DFT results

PbSnSTe in R3m was studied in DFT (LDA), where its formation energy from the elements equals -0.41 eV per atom.
Substitutional antimony on the germanium site in ordered Ge0.5Si0.5O2 in I-4 (1 in 5) was studied in BLYP+D3(BJ) (remark: doubtful: it includes the strain energy of another functional's geometry), where its ΔE_sub equals 2.51 eV.
The (100) surface of YSc3In2N6 in C2/m (4.9 Å film) was studied in PET-OMat-S (machine-learned potential), where its surface energy σ equals 2.07 J/m2.
Within DFT-r2SCAN, a neutral bismuth-on-strontium antisite defect in a sheet of SrBiTe2F (20-atom cell, from the pure elements) (remark: doubtful: it includes the strain energy of another functional's geometry) is found to have an E_form of 5.59 eV.
Within DFT-PBEsol, substitutional phosphorus on the oxygen site (site 2 of 2) in CdZnSiO4 in I2_12_12_1 (1 in 16) is found to have a net magnetic moment of the simulation cell (spin only) of 1 Bohr magnetons and a maximum local spin moment of 0.310 Bohr magnetons.
The neutral nitrogen vacancy (next to 3 Ta and 3 W) in TaWMoN3 in P3m1 (24-atom cell, from the pure elements) was studied in PET-OMat-S (machine-learned potential), where its E_form equals 1.93 eV.
SnGeSi(001) surface in C2/m (10.7 Å film, hydrogen-capped) was studied in DFT-PBEsol, where its nucleus-to-nucleus film thickness excluding hydrogen atoms equals 9.040 angstrom and its shortest distance between non-H atoms equals 2.354 angstrom.
lanthanum yttrium oxide(010) surface in P2_1/m (3.8 Å film) was studied in PBE0@PBE, where its computed lowest direct band-gap energy E_dir equals 5.521 eV.
A thin film exposing the (111) face of ruthenium (about 11 Å thick, with Ir for the outermost Ru) was studied in DFT-PBEsol, where its average DOS within approximately ±0.2 eV of the Fermi level equals 1.114 states/eV per atom.
Within DFT-r2SCAN, the (010) surface of TiGeO4 in Cmmm (9.6 Å film) is found to have a computed lowest direct band-gap energy E_dir of 1.195 eV.
zinc blende Si0.5Ge0.5(110) surface (15.7 Å film, hydrogen-capped) was studied in DFT-PBE, where its ionisation energy equals 4.44 eV.
The neutral antimony self-interstitial in ordered Ga0.5Al0.5As0.5Sb0.5 in P3m1 (under -2% of biaxial strain in the (0001) plane (on the ordered crystal's own axes), 36-atom cell) was studied in DFT (LDA), where its maximum change in position of a host atom equals 2.585 angstrom.